Simulation summary

r2SCAN+D4 predicts that a H-on-O substitution (H_O) (site 4 of 5) in monoclinic lanthanum oxyorthosilicate (site fraction 1/40) has a net spin moment of the cell of 1 μB and a largest spin moment on one atom of 0.068 μB.
DFT-r2SCAN gives Pb2TaRuO6(11-20) (space group R-3) (11.3 Å slab) an electron affinity of 4.48 eV.